First-principles data

1. Y monomer on bare RuAl(110): transition-state theory on RPBE with rev-vdW-DF2's prefactor (remark: the same calculation in r2SCAN+rVV10 missed its lab check on barriers) surface-diffusion hop rate per path, second-lowest-barrier direction, 25 °C 2.5 s⁻¹, surface-diffusion hop rate per path, second-lowest-barrier direction, 100 °C 620 s⁻¹, surface-diffusion hop rate per path, second-lowest-barrier direction, 250 °C 330000 s⁻¹, surface-diffusion hop rate per path, second-lowest-barrier direction, 400 °C 1.1e+07 s⁻¹